Simulation summary

Crystal & Symmetry & System & Theory & Remark & Result \\
\hline
BeTe & F-43m & Br substituting for Te, 1 in 27 & vdW-DF-cx & doubtful: it includes the strain energy of another functional's geometry & energy of substitution 1.11 eV \\
MgLa$_{2}$(110) surface & P4/mmm, No. 123 & 5.3 Å thick & HSEsol & doubtful: it includes the strain energy of another functional's geometry & γ$_{surf}$ 0.83 J/m² \\
HfPdZn$_{4}$ & P4/mmm, No. 123 & - & r2SCAN+SOC & - & electronic density of states near the Fermi level (within about 0.2 eV) 0.431 states/eV per atom \\
SrI2 & R-3m & sheet, 2 layers & r2SCAN+D3(BJ) & - & CBM depth below vacuum 2.57 eV \\
CrTiSiN(11-20) surface & R3m, No. 160 & 5.8 Å thick & r2SCAN meta-GGA & - & magnetization M 0.75 μ_B/atom \\
Sc$_{3}$Pd$_{2}$Zn$_{3}$(10-10) surface & P-62m, No. 189 & 17.9 Å thick & DFT (PBEsol) & - & electronic density of states near the Fermi level (within about 0.2 eV) 0.771 states/eV per atom \\
NiF$_{3}$(11-20) surface & R-3, No. 148 & 7.2 Å thick & HISS & - & largest local magnetic moment (spin contribution) 0.969 μB \\
LaPd$_{2}$Ga(10-10) surface & P6$_{3}$/mmc, No. 194 & 7.6 Å thick & vdW-DF3-opt1 & doubtful & electronic density of states near the Fermi level (within about 0.2 eV) 0.640 states/eV per atom \\
Nb3WMn8 & P3m1 & Cu substituting for Mn (site 2 of 4), 1 in 24 & HSE06 hybrid DFT & - & electronic density of states near the Fermi level (within about 0.4 eV) 0.699 states/eV per atom \\
delafossite AgInO$_{2}$(10-10) surface & - & 4.7 Å thick & r2SCAN meta-GGA & - & γ$_{surf}$ 1.70 J/m² \\
La4Cu2O & I4/mmm & - & HSEsol & - & electronic density of states near the Fermi level (within about 0.4 eV) 0.651 states/eV per atom \\
NaLiRu$_{2}$O$_{6}$ & C2, No. 5 & - & r2SCAN meta-GGA & - & volume 11.1 Å³/atom \\
Rb$_{2}$AgTaS$_{4}$ & P-1, No. 2 & substitutional P on the S site, 1 out of 16 & DFT (PBEsol) & doubtful: it relaxed to a cell whose proportions differ from the given one's by over 8% & computed widest DOS gap near the Fermi level E$_{F}$ 1.831 eV; computed HOMO-LUMO energy gap ΔE$_{HL}$ 0.427 eV \\
Zn$_{5}$S$_{2}$SeTe$_{2}$ & I-4m2, No. 119 & neutral Se interstitial, calculated in a cell of 30 atoms & DFT (PBEsol) & - & computed widest DOS gap near the Fermi level E$_{F}$ 1.244 eV; computed HOMO-LUMO energy gap ΔE$_{HL}$ 1.244 eV \\
Ba$_{2}$NiO$_{4}$ & I4/mmm, No. 139 & substitutional K on the Ba site, 25% K doping & v2-sregTM & - & electronic density of states near the Fermi level (within about 0.4 eV) 0.789 states/eV per atom; electron spin polarization in an energy window around E$_{F}$ -51.19 %; total spin magnetic moment of the cell 2.677 μB; largest local magnetic moment (spin contribution) 0.635 μB \\
La$_{2}$RhPtP$_{2}$(11-20) surface & P-6m2, No. 187 & 6.2 Å thick & HSE06 hybrid DFT & - & computed VBM–CBM gap 0.00 eV \\